Ba24Sr11CrO36 [Pm] was studied in r²SCAN0 (remark: the magnetic order is undecided), where its largest atom-resolved magnetic moment equals 3.11 Bohr magnetons and its net magnetization equals 0.03 T.

Within DFT (PBEsol), a (10-12) slab of Hf2GeN [P63/mmc] is found to have a WF of 3.9 eV.

Au(SO3)Cl [P-1] was studied in r²SCAN+rVV10, where its cell volume per atom equals 17 Å³/atom.

Within r²SCAN+rVV10, BaO3 [Aea2] is found to have a G of 19 GPa and a modulus of elasticity of 52 GPa.